crystal  symmetry  case  method  remark  E_vac − EF [eV]
La₃ScZn₄ intermetallic  P4/mmm  (110)-oriented surface, 9.8-Å-thick slab  PBEsol  -  3.05
BaYBi intermetallic  I4/mmm  (001)-oriented surface, 9.1-Å-thick slab  PBEsol  -  1.89
zirconium palladium antimonide (ZrPdSb)  Pnma  (001)-oriented surface, 11.9-Å-thick slab  HISS  -  3.74
titanium carbide (Ti₄C)  R-3m  (10-11)-oriented surface, 10.3-Å-thick slab  PBEsol  -  3.26
V₅Pd intermetallic  C2/m  (010)-oriented surface, 9.1-Å-thick slab  WC  -  3.38
magnesium yttrium nickel silicide (MgYNi₂Si₂)  P-3m1  (10-10)-oriented surface, 13.9-Å-thick slab  r2SCAN+rVV10  -  4.76
Au₄CuGa intermetallic  -  slab cut parallel to the (010) plane, thickness ≈ 11 Å, indexed as {001} in the underlying tetragonal cell, Pt substituted for the outermost Au  HSE06  doubtful  5.54
(100)-oriented Pd₈SbP₂ surface  C2/m  10.6-Å-thick slab  r²SCAN  -  4.71
TiPt  -  (110) film, about 8 Å thick, with Ni for the outermost Pt  HSE06  -  3.98
Rh8In  I4/mmm  (100) surface, 8.1 Å film  r²SCAN  -  4.30
hafnium tungsten titanium oxide (Hf₂WTiO₈)  Immm  (001)-oriented surface, 10.1-Å-thick slab  PBEsol  doubtful  3.70
(11-20)-oriented Sc₂NS surface  P6₃/mmc  8.3-Å-thick slab  optPBE-vdW  -  3.30